Computed values

- reactant complex (RC) for TiBr4 + CH3C(O)OH → Ti(CH3C(O)O)Br3 + HBr (protolysis, gas phase), in the singlet electronic state: ωB97X-D3(BJ) H–Br separation for the bond created by the reaction 2.24 Å, H-Br MBO (bond formed on reaction) 0.14
- the transition state of the gas-phase protolysis Ti(NH2)Br3 + NH3 → Ti(NH2)2Br2 + HBr, singlet path: ωB97X-D3(BJ) length of the developing hydrogen–bromine bond 1.60 Å, H–Br Mayer bond order (forming bond) 0.70
- reactant complex (RC) for MoBr4 + (CH3)2NNH2 → Mo(CH3N(CH3)NH)Br3 + HBr (protolysis, gas phase), spin multiplicity 3: ωB97X-D3(BJ) H–Br separation for the bond created by the reaction 2.98 Å, H-Br MBO (bond formed on reaction) 0.00
- pre-reaction complex of the gas-phase protolysis BBr3 + CH3CH(CH3)OH → BBr2OCH(CH3)2 + HBr, in the singlet electronic state: ωB97X-D3(BJ) H–Br separation for the bond created by the reaction 2.69 Å, H-Br MBO (bond formed on reaction) 0.03